First-principles data

r2SCAN meta-GGA gives Hf2V5Ni3 (R-3m) a largest atomic magnetic moment of 1.66 μB, a μ_0M_s of 0.00 T and a magnitude of the spin polarization at the Fermi level of 0.00 %.

r2SCAN+rVV10 gives Y2TaTe5 (P312, trigonal) (remark: the magnetic order is undecided) a largest atomic magnetic moment of 0.37 μB, a μ_0M_s of 0.00 T and an energy of the lowest non-ferromagnetic order relative to the ferromagnetic state of -3 meV per magnetic atom.

r2SCAN+U gives MgMnScO4 (R3m, rhombohedral) (remark: the magnetic order is undecided) a largest atomic magnetic moment of 3.24 μB, a μ_0M_s of 0.20 T and an energy of the lowest non-ferromagnetic order relative to the ferromagnetic state of -66 meV per magnetic atom.

r2SCAN+rVV10 gives BeNiHfS4 (P3m1, trigonal) a largest atomic magnetic moment of 1.22 μB, a μ_0M_s of 0.01 T and a magnitude of the spin polarization at the Fermi level of 30 %.